- RuNi4 (space group I4/m): PET-OMat-S (machine-learned potential) (remark: without LO-TO splitting) top optical phonon 257 cm⁻¹
- TiRu2Si, (110)-oriented film, ≈15 Å thick, Si → Pb substitution at the outermost Si sites: DFT (PBEsol) work function 4.19 eV
- YTiNO2 (space group I2_12_12_1): DFT (PBEsol) calculated widest gap near the Fermi level 1.383 eV, calculated gap between filled and empty levels 1.383 eV
- TiAl2 (space group Cmmm), vanadium at the Al position (site 1 of 3), 1 of 24 replaced: r2SCAN+rVV10 density of states within about 0.4 eV of the Fermi level 0.494 states/eV per atom, spin polarisation near the Fermi level -3.48 %, largest spin moment on one atom 1.178 μB